Calculated properties

At the ωB97M-V/SMD//B3LYP-D4 level, the transition state in the aqueous cleavage of the Hf-O bond of Hf(OH)3-OAl(OH)2(H2O) (a cluster model of doped or mixed HfO2) by water (3 further explicit waters, in pure water, hydrolysis; at this point: Hf-O breaks) shows a Hf(central)–O(leaving) Wiberg index of 0.11.
According to ωB97M-V/SMD//B3LYP-D4, the third transition state in the aqueous cleavage of the Hf-O bond of HfF3-OSi(OH)3 (a cluster model of a silicate of Hf) by HF (3 further explicit waters, etchant at 1 mol/L, a path on which the metal first binds the new group; at this point: Hf-O breaks) has a Hf(central)–O(leaving) Wiberg index of 0.13, an IAO-derived charge of the hafnium center of 1.90 e and an IAO charge q(O) of the leaving atom of -0.90 e.